Calculated properties

Task: estimate the RPBE//r2SCAN+rVV10 result for the etch step *AsH2 + *AsH → *As + AsH3(g) (AsH3 forming from AsH2 and a neighbouring AsH; once the site has reacted with 3 HBr) on adsorbate-free In₀.₅Ga₀.₅As(110) (periodic slab with a lateral area of 1.46 nm²) (remark: not checked against measurements; a higher saddle may lie on the way; the alloy is an ordered stand-in; the initial surface may have a lower form; the product's form varies between like surfaces).
Answer: reverse barrier (from the adsorbed products) 0.77 eV

Task: estimate the r2SCAN+rVV10 result for a C atom (in C12H29N3Ta; bonded to 2 H, N and C; one of 4 alike) of the adsorbed product of the step O-H* + Ta(NtBu)(NEt2)3 → O-Ta(NtBu)(NEt2)2* + HNEt2 on (001)-oriented monoclinic ZrO₂ after surface hydroxylation (7.5 × 10¹⁴ OH/cm² in bridging sites) (adsorbate coverage of 0.93 per nm²) (remark: the product may have lower forms).
Answer: shortest bond length C-H 1.09 Å, longest bond length C-H 1.10 Å, bond length C-N 1.47 Å, bond length C-C 1.52 Å and height above the adsorbate-free surface's top heavy atom 3.9 Å

Task: estimate the LDA result for perovskite BaZrO₃ with 1 Ba replaced by Zn in a supercell of 8 formula units (stress-relaxed, space-group P1, pseudocubic axes a ≤ b ≤ c, single-domain at 0 K, constant-strain conditions) (remark: the same calculation in r2SCAN+rVV10 missed its lab check; the cell is polar, so this may be a frozen ferroelectric's response).
Answer: lowest principal static permittivity 31.2, middle principal static permittivity 33.2 and highest principal static permittivity 39.4

Task: estimate the HSE06 (relaxed in HSE06) result for O_i in a-In-Ga-Zn-O (In:Ga:Zn = 3:1:1) (site in which it sits as a peroxide ion with charge 0, the two O atoms having In neighbours at 2.26, 2.29, 2.31 Å and at 2.27, 2.28 Å respectively, Fermi level at E_CBM, μ_O = ½E_tot(O₂)) (remark: a learned potential made the glass; not checked against measurements, and a related check on crystals missed; one site in one model; includes a lasting rearrangement of the glass).
Answer: formation energy (charge -2) -0.01 eV

Task: estimate the PBEsol on rescaled r2SCAN geometries result for He trapped at a vacancy of Sc in ScAl (Pm-3m) (He next to 8 Al and 6 Sc, including the vacancy's formation, He taken from He gas, removed Sc referred to the pure element) (remark: not checked against measurements).
Answer: solution energy (without zero-point energy) 2.37 eV and solution energy (with zero-point energy from r2SCAN) 2.44 eV

Q: What does r2SCAN ΔSCF give for C(Al)–Y(Al) in alpha-aluminum oxide (charge -1, atom: C with 3 O at 1.47 to 1.52 Å and 1 Al at 2.07 Å, part of the defect) (remark: such values missed their lab check; less sure, as charge may have moved towards the hole)?
A: The core-level C 1s binding-energy shift (relative to C on Al's site at charge +1) is -4.64 eV and the final-state (screening) part of the C 1s shift (relative to C on Al's site at charge +1) is 0.01 eV.

Task: estimate the r2SCAN-D4/SMD//B3LYP-D4 result for the aqueous cleavage of the Ti-O bond of Ti(OH)2F-OTi(OH)3 (a cluster model of TiO2) by water (3 further explicit waters, in pure water, hydrolysis) (remark: this method missed its lab check; the metal has fewer neighbors than in many solids, so may react far more easily than its film; the metal may hold too few waters; ωB97M-V's barriers on metals are below measured ones; forms with a further bridge, which can be much lower, were left out).
Answer: log10 of the Eyring rate per bond in s⁻¹ (25 °C, in pure water) 4.7

Task: estimate the binary-encounter-Bethe (BEB) theory on G0W0 levels//ωB97X-D3(BJ) result for gaseous BH(NHMe)2 (name: bis(methylamino)borane) (remark: not checked against measurements).
Answer: total electron-impact ionization cross section at 10 eV 0.191 Å², total electron-impact ionization cross section at 12 eV 0.649 Å², total electron-impact ionization cross section at 15 eV 1.83 Å², total electron-impact ionization cross section at 20 eV 4.79 Å², total electron-impact ionization cross section at 30 eV 9.18 Å² and total electron-impact ionization cross section at 50 eV 12.8 Å²

Q: What does HSE06 give for Ca on Ga's site in wurtzite GaN (P63mc) (charge 0, spin 1/2, about Cs symmetry, nucleus: Ga with 4 N at 1.94 to 1.96 Å, 3.4 Å from the atom with the most spin, mean of 2 alike)?
A: The net spin on the atom (in its Voronoi cell) is -0.002 electrons and the net p spin on the atom (in its PAW sphere) is -0.001 electrons.

Task: estimate the ωB97M-V/SMD//B3LYP-D4 result for H₂PO₄⁻-induced Si–N scission of Si(OSiH₃)(NH₂)₂-NHSiH₃ (SiON cluster model) in water (microsolvated by 3 extra waters, 1 mol/L etchant, associative route) (remark: this method missed its lab check; the change with temperature is unreliable; ωB97M-V's Si-N barriers are far below those from measured etch rates).
Answer: Gibbs energy barrier at 80 °C (largest rise from the reactants or any minimum reached first) 44.1 kJ/mol, log10 of the Eyring rate per bond in s⁻¹ (80 °C, 1 mol/L of etchant) 6.4, Gibbs energy barrier at 160 °C (largest rise from the reactants or any minimum reached first) 60.3 kJ/mol and log10 of the Eyring rate per bond in s⁻¹ (160 °C, 1 mol/L of etchant) 5.7

Q: What does PBEsol on HSE06 geometries give for Bi(Si)–Pt(Si) in silicon (charge 0, spin 1/2, about Cs symmetry, nucleus: Si with 3 Si at 2.34 Å and 1 Bi at 2.62 Å, 4.34 Å from the atom with the most spin, mean of 2 alike) (remark: the ground state is unsure)?
A: The net spin on the atom (in its Voronoi cell) is 0.043 electrons.

Q: What does r²SCAN give for Cd migration by the interstitial mechanism in Ta2N (P-31m)?
A: The Bader charge of Cd (in the lowest state) is -0.94 e, the magnetic moment of Cd (in the lowest state) is 0 μB, the relaxation volume (in the lowest state) is 24.5 Å³, the shortest Cd-Ta distance (in the lowest state) is 2.45 Å and the shortest Cd-N distance (in the lowest state) is 3.17 Å.

Task: estimate the ωB97M-V//ωB97X-D3(BJ) result for the gas-phase dissociation MgCp(tBu)⁻ → Mg(tBu)⁻ + Cp (remark: not checked against measurements; the ion is at best metastable).
Answer: dissociation energy at 0 K 2.53 eV

Task: estimate the r²SCAN result for interstitial Ir diffusion in trimolybdenum silicide (Pm3̄n).
Answer: Bader charge of Ir (in the lowest state) -2.21 e, magnetic moment of Ir (in the lowest state) 0 μB, relaxation volume (in the lowest state) 24.0 Å³, shortest Ir-Si distance (in the lowest state) 2.13 Å and shortest Ir-Mo distance (in the lowest state) 2.48 Å

Task: estimate the PBEsol ΔSCF on r2SCAN+rVV10 geometries result for a C atom (in C2H5Zn; bonded to 2 H, C and Zn) of the adsorbed product of the step ZnEt2 → ZnEt* + Et* on ZnO(101̄0) (wurtzite, clean surface) (adsorbate coverage of 0.75 per nm²) (remark: its lab check passed, but had no case like this; the product may have lower forms).
Answer: core-level C 1s binding energy (from the vacuum level of the adsorbate-free surface, calibrated to one measured line) 289.36 eV

Task: estimate the HSE06 result for extra O atom at an interstitial site near the amorphous Al₂O₃/amorphous SiO₂ interface (amorphous Al₂O₃ layer, 5.5 Å away from interface 2, bonded to 1 oxygen when the charge is +2 and to 2 aluminum when it is -2, Fermi level at the top of the valence band of amorphous Al₂O₃, with respect to O₂ molecules) (remark: one site in one model; includes a wider rearrangement of the stack; not converged with the cell's size; not checked against measurements).
Answer: formation energy (charge +1) -1.40 eV and formation energy (charge 0) 0.21 eV

Task: estimate the HSE06 ΔSCF on r2SCAN+rVV10 geometries result for a Br atom (bonded to H, and to Al of the surface; donating an H bond to F) of intact adsorbed HBr on AlN(0001) with 0.75 F per top-layer Al atom (adsorbate coverage of 1.00 per nm²) (remark: not checked against measurements; the slab has an unscreened polarization field; at best metastable, as a reacted form is lower; a bond of the surface opens).
Answer: core-level Br 3d5/2 binding-energy shift (relative to Br bonded to H in gaseous HBr) -0.46 eV

Q: What does r2SCAN-D4/SMD//B3LYP-D4 give for OH⁻/N(CH₃)₄⁺ etching of the Si-H bond of SiH₃-H in water (3 additional explicit water molecules, 1 M preassociated etchant, associative pathway) (remark: this method missed its lab check; no saddle was found, so a constrained structure stands in for it)?
A: The Gibbs energy of the second transition state relative to the separated reactants (Si-H breaks, 25 °C) is 46.9 kJ/mol.

Q: What does HSE06 on r2SCAN geometries give for a Zn atom (bonded to 4 O; 3.46 Å from the defect) at an O vacancy holding one H (charge +1; as H on metal; the missing O was bonded to 2 In and 1 Ga; nearest metals In at 1.9 Å, In at 2.1 Å, Ga at 2.7 Å, Ga at 3.1 Å and Ga at 3.4 Å) in amorphous indium gallium zinc oxide with an atomic ratio of In:Ga:Zn = 3:2:1 (remark: such values missed their lab check; a learned potential made the glass)?
A: The quadrupole coupling C_Q of ⁶⁷Zn is 23.1 MHz.

Q: What does r2SCAN+rVV10//rev-vdW-DF2 give for CO adsorbed on silicon-terminated RhSi(011) with the MnP structure (lattice axes b < a < c) and a precoverage of 15.2 Si per nm² (simulation cell of 1.58 nm² in the surface plane) (remark: the same calculation in rev-vdW-DF2 missed its lab check on clean surfaces; the surface itself rearranges)?
A: The adsorption energy (negative if bound) is -0.76 eV and the change in adsorption energy from the clean surface (positive if weaker) is 0.55 eV.

Q: What does rev-vdW-DF2 give for the elementary step CH₃CHCHN(CH₃)CH₃* → N(CH₃)₂* + CH₃CHCH* over (Ni,Si)-terminated NiSi(010) indexed with b < a < c (remark: not checked against measurements)?
A: The reaction energy (each species adsorbed separately) is -0.52 eV.

Task: estimate the r2SCAN+rVV10 result for a C atom (in C3H9Si; bonded to 3 H and Si; one of 3 alike) of reacted SiMe3F (split into C3H9Si (on O) and F (on Hf)) on hydroxyl-covered monoclinic HfO₂(1̄11) with OH densities of 2.3 nm⁻² (terminal) and 2.3 nm⁻² (bridging) (adsorbate coverage of 0.76 per nm²) (remark: other products may be lower).
Answer: bond length C-H 1.09 Å, bond length C-Si 1.86 Å and height above the adsorbate-free surface's top heavy atom 2.4 Å

Q: What does HSE06 give for V_O near the interfaces of a HfO₂/SiO₂ bilayer on Si(001) (0.3 Å into the Si from interface 1, the upper (001) face of Si against SiO2, total charge 0, reaction: Si-Si + NH3 → Si-NH2 + H-Si) (remark: one path at one site in one model; the molecule starts bonded to another atom; not checked against measurements)?
A: The energy of the initial state relative to the neutral site alone and NH3 in the gas is -1.68 eV.

Task: estimate the G0W0@ωB97X-D3(BJ)//ωB97X-D3(BJ) result for gaseous V(O)Me3 (name: trimethyloxovanadium) (remark: not checked against measurements).
Answer: binding energy of occupied level 1 (counted from the highest, with levels of like energy grouped) 10.3 eV, binding energy of occupied level 2 (counted from the highest, with levels of like energy grouped) 10.8 eV, binding energy of occupied level 3 (counted from the highest, with levels of like energy grouped) 12.3 eV, binding energy of occupied level 4 (counted from the highest, with levels of like energy grouped) 12.5 eV, binding energy of occupied level 5 (counted from the highest, with levels of like energy grouped) 13.8 eV and binding energy of occupied level 6 (counted from the highest, with levels of like energy grouped) 14.3 eV

Q: What does r2SCAN+rVV10 give for a neutral N atom on As's site in clean AlAs(110) (1.36 nm² cell) (remark: this method missed its lab check)?
A: The segregation energy from the sixth atomic layer to the top atomic layer (negative if favourable) is -0.51 eV, the segregation energy from the sixth atomic layer to the second atomic layer (negative if favourable) is -0.37 eV, the segregation energy from the sixth atomic layer to the third atomic layer (negative if favourable) is 0.10 eV and the segregation energy from the sixth atomic layer to the fourth atomic layer (negative if favourable) is -0.04 eV.

Q: What does r2SCAN+rVV10//rev-vdW-DF2 give for AlI₃* → AlI₂* + I* on Al/Ni-terminated NiAl(110) with 8.5 preadsorbed CO per nm² (simulation cell of 0.94 nm² in the surface plane) (remark: the same calculation in rev-vdW-DF2 missed its lab check on clean surfaces' barriers; any barrier to entering the layer is left out)?
A: The energy of the transition state relative to the gas-phase reactant is 0.10 eV.

Q: What does r²SCAN give for an O atom (bonded to 2 Ga and 1 Zn; 3.64 Å from the defect) at an O vacancy holding two H (charge 0; as two H on metals; the missing O was bonded to 2 Ga and 1 Zn; nearest metals Ga at 1.7 Å, Zn at 1.8 Å, Ga at 2.1 Å, Ga at 3.0 Å and Ga at 3.3 Å) in amorphous ternary oxide containing gallium and zinc in a mole ratio of 2 to 1 (remark: not checked against measurements; a learned potential made the glass; with the core hole its sign may differ)?
A: The initial-state O 1s binding-energy shift (relative to its element's mean in the defect-free film) is 0.46 eV and the initial-state O 1s binding-energy shift (relative to the same atom without the defect) is 0.11 eV.

Task: estimate the DD-PBE0 result for interstitial H in amorphous In-W-Zn oxide (In:W:Zn = 3:1:2) (remark: a learned potential made the glass; not checked against measurements; single trapped electrons weren't searched, and may be lower in hybrids).
Answer: standard deviation over samples of the transition level (+1/-1, between each charge's most stable site, counting only the hydride at -1) 0.15 eV and standard deviation over samples of the transition level (+1/-1, between each charge's most stable site) 0.27 eV

Task: estimate the r²SCAN result for Ag migration by the vacancy mechanism in TiSi2 (Cmcm) (on Si's site, paired with a vacancy of Si, axes a < c < b, rich limits set by the pure elements or spontaneous vacancies, ignoring other compounds) (remark: this method missed its lab check; diffusion in real samples may be far faster).
Answer: activation energy of diffusion with equilibrium vacancies (Ti-rich) 1.04 eV and activation energy of diffusion with equilibrium vacancies (Si-rich) 1.75 eV

Task: estimate the ωB97X-D3(BJ) result for the gas-phase HfH₃F···AlH₃ adduct formed prior to ligand exchange to HfH₄ and AlH₂F (spin-zero state).
Answer: Hf-F distance (bond that the reaction breaks) 1.90 Å, Hf-F Mayer bond order (bond that the reaction breaks) 1.03, Al-H distance (bond that the reaction breaks) 1.67 Å, Al-H Mayer bond order (bond that the reaction breaks) 0.60, Hf-H distance (bond that the reaction forms) 2.10 Å and Hf-H Mayer bond order (bond that the reaction forms) 0.35

Task: estimate the r²SCAN result for the Tiᵢ defect in α-quartz germania (in the lowest-energy configuration along its migration path) (remark: a rival form or path lies close; not checked against measurements).
Answer: lowest principal value of the elastic dipole (positive if it expands the crystal) (charge +4, Fermi level at the valence band top) -8.8 eV, middle principal value of the elastic dipole (positive if it expands the crystal) (charge +4, Fermi level at the valence band top) -5.4 eV and highest principal value of the elastic dipole (positive if it expands the crystal) (charge +4, Fermi level at the valence band top) 1.0 eV

Task: estimate the RPBE//r2SCAN+rVV10 result for the reaction OH* + N2H4 → NHNH2* + H2O (surface group's replacement) on rutile SnO₂(110), hydroxylated with 4.7 terminal OH/nm² and 4.7 bridging OH/nm² (1.29 nm² slab cell) (remark: not checked against measurements; a spin crossing wasn't calculated; charge probably enters the slab's conduction band, so it's sensitive to the k-mesh and method; sensitive to the slab's thickness).
Answer: activation barrier (from the adsorbed state) 0.77 eV, transition-state energy (relative to the separated reactants) 0.60 eV and reverse barrier (from the adsorbed products) 0.26 eV